compound, space group, case, functional, remark, result
rhombohedral ordered ZnSe0.8Te0.2, "R3m, rhombohedral", -, r2SCAN, -, frequency of the lowest Γ-point optical mode (negative values denote imaginary frequencies) 34.83 cm⁻¹
orthorhombic BaSi2, -, uniaxial [001] strain of +1%, r2SCAN, -, frequency of the lowest Γ-point optical mode (negative values denote imaginary frequencies) 54.14 cm⁻¹
Sc2InAlN4, P2/m, -, N12, -, "frequency of the lowest Γ-point optical mode (negative values denote imaginary frequencies) 139.7 cm⁻¹; orientationally averaged electronic relative permittivity εr,∞ 8.652; long-wavelength index of refraction (isotropic average) 2.941"
IrPt4, I4/m, "+2% uniaxial strain along [110], other dimensions held", r2SCAN, -, frequency of the lowest Γ-point optical mode (negative values denote imaginary frequencies) 85.42 cm⁻¹
rhombohedral In5N2P2As, "R3m, rhombohedral", -, r2SCAN, -, frequency of the lowest Γ-point optical mode (negative values denote imaginary frequencies) 34.51 cm⁻¹
CuPO2, I-42d, -, MACE-MPA-0 (machine-learned potential), -, frequency of the lowest Γ-point optical mode (negative values denote imaginary frequencies) -605.8 cm⁻¹
monoclinic SnHfSi2O8, "C2/m, monoclinic", -, PBEsol, -, "frequency of the lowest Γ-point optical mode (negative values denote imaginary frequencies) 90.41 cm⁻¹; orientationally averaged electronic relative permittivity εr,∞ 4.256; isotropic average of the lattice thermal conductivity tensor at 300 K 13.24 W/m-K; Tr(κL)/3 at 300 K with zero isotopic mass variance 13.41 W/m-K; long-wavelength index of refraction (isotropic average) 2.063"
trigonal In4NAs3, "P3m1, trigonal", -, r2SCAN, -, frequency of the lowest Γ-point optical mode (negative values denote imaginary frequencies) 34.23 cm⁻¹
MoN2, P-6m2, -1% biaxial strain in the (0001) plane, PET-MAD-S 1.6 (machine-learned potential), -, frequency of the lowest Γ-point optical mode (negative values denote imaginary frequencies) 544.7 cm⁻¹; isotropic average of the lattice thermal conductivity tensor at 300 K 203.5 W/m-K; lattice thermal conductivity perpendicular to the c axis at 300 K 198.7 W/m-K; κph ∥ c at 300 K 213.1 W/m-K; Tr(κL)/3 at 300 K with zero isotopic mass variance 274.5 W/m-K
cubic Sc3FeO, "Pm-3m, cubic", "-1.5% (111) biaxial strain, out-of-plane dimension fixed", r2SCAN, -, frequency of the lowest Γ-point optical mode (negative values denote imaginary frequencies) 129.8 cm⁻¹
rhombohedral NaDyS2, "R-3m, rhombohedral", +1% equibiaxial strain in (11-20), MACE-MPA-0 (machine-learned potential), -, frequency of the lowest Γ-point optical mode (negative values denote imaginary frequencies) 110.1 cm⁻¹
CsTiO6I, P312, -2% biaxial strain in the (0001) plane, PBEsol, -, "frequency of the lowest Γ-point optical mode (negative values denote imaginary frequencies) 54.37 cm⁻¹; orientationally averaged electronic relative permittivity εr,∞ 3.613; long-wavelength index of refraction (isotropic average) 1.901; birefringence n∥ − n⊥ relative to the optic axis -0.369"
4H-GaSe, -, uniaxial [11-20] strain of +1%, rVV10, -, frequency of the lowest Γ-point optical mode (negative values denote imaginary frequencies) 12.04 cm⁻¹
tetragonal AgCu2SbTe4, "I-42m, tetragonal", P = 2 GPa, r2SCAN, -, frequency of the lowest Γ-point optical mode (negative values denote imaginary frequencies) 33.78 cm⁻¹
CdPbO3, R-3, on the lattice of CdSnO3, LDA, -, frequency of the lowest Γ-point optical mode (negative values denote imaginary frequencies) 89.80 cm⁻¹
trigonal In3PAs2, "P3m1, trigonal", -, r2SCAN, -, frequency of the lowest Γ-point optical mode (negative values denote imaginary frequencies) 41.53 cm⁻¹
trigonal HfPd2P2, "P-3m1, trigonal", -, SevenNet-0 (machine-learned potential), -, frequency of the lowest Γ-point optical mode (negative values denote imaginary frequencies) 67.09 cm⁻¹
LaAlSn, P-6m2, -, LDA, -, frequency of the lowest Γ-point optical mode (negative values denote imaginary frequencies) -55.33 cm⁻¹
WTi5, C2/m, -, PBEsol, -, frequency of the lowest Γ-point optical mode (negative values denote imaginary frequencies) 57.87 cm⁻¹
VPd3, Pm-3m, "+2.4% biaxial strain in the (111) plane, other dimensions held", SevenNet-0 (machine-learned potential), not the ground state, frequency of the lowest Γ-point optical mode (negative values denote imaginary frequencies) -67.65 cm⁻¹
tetragonal In2Ga2AsSb3, "P-4m2, tetragonal", -, PBEsol, -, frequency of the lowest Γ-point optical mode (negative values denote imaginary frequencies) 40.21 cm⁻¹
tetragonal Mg2ScSn, "P4/mmm, tetragonal", +1.2% equibiaxial strain in (001), HSE06, -, frequency of the lowest Γ-point optical mode (negative values denote imaginary frequencies) 143.5 cm⁻¹
rhombohedral GaAl2B2As5, "R3m, rhombohedral", constrained to the InAl2B2As5 lattice, PBEsol, -, frequency of the lowest Γ-point optical mode (negative values denote imaginary frequencies) 51.30 cm⁻¹
tetragonal V4GaSi, "P4/mmm, tetragonal", -, HSE06, -, frequency of the lowest Γ-point optical mode (negative values denote imaginary frequencies) 155.4 cm⁻¹
orthorhombic Ni3S, "Cmcm, orthorhombic", +4.5% equibiaxial strain in (001), PET-OMat-S (machine-learned potential), -, frequency of the lowest Γ-point optical mode (negative values denote imaginary frequencies) 73.22 cm⁻¹
rhombohedral Hg2Zn3SSe4, "R3m, rhombohedral", "+3.6% (11-20) biaxial strain, out-of-plane dimension fixed", Stillinger-Weber (force field), -, frequency of the lowest Γ-point optical mode (negative values denote imaginary frequencies) 34.68 cm⁻¹
MgAl2Se4, I-42m, -, PBEsol, -, "frequency of the lowest Γ-point optical mode (negative values denote imaginary frequencies) 85.43 cm⁻¹; orientationally averaged electronic relative permittivity εr,∞ 5.753; long-wavelength index of refraction (isotropic average) 2.399; birefringence n∥ − n⊥ relative to the optic axis -0.088"
BaLu2O4, Cmcm, -, HSE12s, -, frequency of the lowest Γ-point optical mode (negative values denote imaginary frequencies) 46.85 cm⁻¹
tetragonal MgBe2ZnS4, "P-42m, tetragonal", -, SevenNet-0 (machine-learned potential), -, frequency of the lowest Γ-point optical mode (negative values denote imaginary frequencies) 109.9 cm⁻¹
orthorhombic HfTaN, "Pmn2_1, orthorhombic", -, PBEsol, -, frequency of the lowest Γ-point optical mode (negative values denote imaginary frequencies) 126.2 cm⁻¹; e-ph coupling constant 0.193; mean free path of electrons at 300 K 11.39 nm
rhombohedral InGa4P3Sb2, "R3m, rhombohedral", -, PET-OMAD-S+D3(BJ) (machine-learned potential), -, frequency of the lowest Γ-point optical mode (negative values denote imaginary frequencies) 32.46 cm⁻¹
ScAuAg, I4mm, -1% uniaxial strain along [110], PET-MAD-S 1.6 (machine-learned potential), -, frequency of the lowest Γ-point optical mode (negative values denote imaginary frequencies) 105.8 cm⁻¹